Calculated properties

* zinc(II) oxide, Te-on-O substitution, μ_tot(q = +6) = 0 μB, μ_tot(q = +5) = 1 μB: r2SCAN (remark: the same atoms are lower as another defect; it has rearranged away from the named sites; one charge is never the lowest (negative U); an unsure charge correction; this method missed its lab check) E(5+/6+) - E_VBM 0.13 eV, E_CBM - E(5+/6+) 1.13 eV
* sphalerite (zinc(II) sulfide), Ti interstitial defect: HSE06 (remark: a lower state may be missing; less sure for a partly filled d or f shell; the host's gap may be too narrow; this method missed its lab check) E(2+/3+) - E_VBM 0.49 eV, E_CBM - E(2+/3+) 2.89 eV, E(+/2+) - E_VBM 1.96 eV, E_CBM - E(+/2+) 1.41 eV
* quartz (silicon dioxide) (P3₂21), Li interstitial defect adjacent to a C-on-O substitution, total spin moment of 1 μB in the +2 charge state and 2 μB in the +1 charge state, with a metastable structure in the +2 charge state: HISS (remark: one charge is never the lowest (negative U); it has rearranged away from the named sites; the pair isn't bound at some charges; this method missed its lab check) E(+/2+) - E_VBM 1.36 eV, E_CBM - E(+/2+) 7.62 eV
* Ga₇AlAs₈ (F4̄3m), Zr-on-Ga substitution, ordered alloy, 24g, As×4 at 2.46 Å on average: G0W0@r2SCAN + r2SCAN relaxation energies (remark: spin-orbit coupling matters here, and is left out; less sure for a partly filled d or f shell; not converged with the cell's size; not checked against measurements) E(0/+) - E_VBM 1.27 eV
* aluminum nitride, missing N atom adjacent to a Ge-on-Al substitution, μ_tot(q = -2) = 0 μB, μ_tot(q = -3) = 1 μB: HISS (remark: this method missed its lab check) E(3−/2−) - E_VBM 5.21 eV, E_CBM - E(3−/2−) 1.40 eV
* bixbyite indium sesquioxide, Rh-on-In substitution, In sublattice position coordinated by 6 O atoms, mean separation 2.18 Å, total spin magnetization 2 μB (charge state +2), 1 μB (charge state +1): r2SCAN (remark: the host itself traps this carrier about as well; this method missed its lab check) E(+/2+) - E_VBM 0.14 eV, E_CBM - E(+/2+) 1.53 eV
* 4H-silicon carbide, S-on-C substitution adjacent to an O-on-C substitution, most stable geometry for each charge state: HSE06 (remark: its two charges lie on unlike sites or axes; not checked against measurements) E(+/2+) - E_VBM 2.62 eV, pressure coefficient of the (+2/+1) transition level relative to the valence band maximum 5 meV/GPa, d(EC − ET)/dp, +2/+1 level -3 meV/GPa
* silicon, Si interstitial adjacent to Zn at a substitutional site, μ_tot(q = +1) = 1 μB, μ_tot(q = 0) = 0 μB: HISS (remark: it has rearranged away from the named sites; this method missed its lab check) E(0/+) - E_VBM 0.97 eV, E_CBM - E(0/+) 0.45 eV